Formula & System & Method & Remark & Result \\
\hline
methylated amorphous SiO2 with 2.8 × 10¹⁴ Si-CH3/cm² and 1.4 × 10¹⁴ OH/cm² (SiOCH model) & reaction O-H* + BuCN → O-(BuCN·H)* (BuCN = pentanenitrile), A = 1.45 nm², P = 10 Pa & transition-state theory on optB88-vdW//r2SCAN+rVV10 & r2SCAN+rVV10 missed its lab check on sticking probabilities; one patch of a glass that a learned potential made; the slab may have a lower form & Arrhenius Ea of the reaction from the adsorbed state at 250 °C 1.97 eV; log10 of the rate constant from the adsorbed state in s⁻¹ at 250 °C -6.6; log10 of the reverse rate constant in s⁻¹ at 250 °C -2.0; log10 of the forward rate per site in s⁻¹ at 250 °C, ignoring the reverse reaction -10.1 \\
amorphous Si3N4 with 4.3 NH2 and 4.3 NH per nm² & reaction N-H* + Hf(NMe2)4 → N-Hf(NMe2)3* + HNMe2 (Hf(NMe2)4 = tetrakis(dimethylamido)hafnium) at a full inhibitor layer of hexafluoroacetylacetone (enol) (bound by Hhfac + NH2* → C5HO2F6* + NH3; 1.7 per nm²), less one molecule per cell,, 1.16 nm² cell, gas at 10 Pa & transition-state theory on rev-vdW-DF2//r2SCAN+rVV10 & not checked against measurements; its edge-sharing tetrahedra may be unusually reactive; one patch of a glass that a learned potential made; the slab has a lower form; with estimated vibrations & Arrhenius Ea of the reaction from the adsorbed state at 250 °C 0.53 eV; log10 of the rate constant from the adsorbed state in s⁻¹ at 250 °C 5.7; log10 of the reverse rate constant in s⁻¹ at 250 °C 8.9; decadic logarithm of the reaction probability per incident molecule at 250 °C -5.8 \\